[r²SCAN] monoclinic Zn2Pb4Se3Te3 (C2/m): shortest Pb–neighbor distance in the first coordination shell = 2.989 angstrom, distance from Pb to its farthest first-shell neighbor = 3.527 angstrom
[MACE-MPA-0 (machine-learned potential)] monoclinic FeCu4Si2S7 (C2) (remark: not the ground state): bulk modulus B0 = 76 GPa
[SevenNet-l3i5 (machine-learned potential)] HfZrSn2As2 (I-4m2): modulus of rigidity (Hill average) = 28.76 GPa, E_VRH = 79.42 GPa, highest phonon frequency at q = 0 for the cell used in the calculation = 206.6 cm^-1, total-energy difference E − E(ordered P4mm) = -1.020 meV/atom, Hill-averaged Poisson ratio = 0.381, polycrystalline longitudinal elastic wave velocity vl = 4.159 km s⁻¹
[LDA] hexagonal SnPt2U (P63/mmc), +2.4% equibiaxial strain in (0001): V/N = 21 A^3/atom
[SCAN] trigonal CrBaPO6 (P312): electron effective mass = 2.34 mₑ
[r²SCAN] MnRh5Cu2 (I4/mmm): a = 3.799 angstrom, lattice constant c = 14.66 angstrom, ρ = 10.93 g/cc, nearest-neighbor distance averaged over all atoms = 2.627 angstrom, shortest Rh–neighbor distance in the first coordination shell = 2.617 angstrom, distance from Rh to its farthest first-shell neighbor = 2.686 angstrom
[HSE] orthorhombic Au6LuY (Pmm2), +1.5% strain applied along the [001] axis: density of states within about 0.2 eV of the Fermi energy = 0.289 states/eV per atom, total energy per atom referenced to zero strain = 1.532 meV/atom, σ (uniaxial, tension positive) = 1.631 GPa
[GW (G0W0@PBEsol)] ordered SnS1.5Se0.5, 2D sheet: calculated band gap = 2.4 eV